Calculated properties

Compound  Case  Functional  Remark  Result
gaseous tetrakis(tert-butoxo)hafnium (Hf(OtBu)4)  Hf atom (bonded to 4 O), in the isolated-molecule limit  RPBE ΔSCF on r2SCAN+rVV10 geometries  its lab check passed, but lacked some of these elements; its calibration, in a metal, may not carry over; less sure for a transition metal in a compound  E_B(Hf 4f7/2) (E_vac = 0, calibrated to one experimental line) 20.78 eV
CH₃C(CH₂)OH(ads) → CH₃C(CH)OH(ads) + H(ads) on the Ru(101̄5) surface  -  rev-vdW-DF2  -  C-H bond length in the transition state (breaking bond) 1.59 angstrom; magnitude of the imaginary vibrational wavenumber at the saddle point, slab kept rigid 853 cm-1; net Bader charge of the adsorbate at the transition state -0.36 e; ZPE difference between transition state and initial state -0.15 eV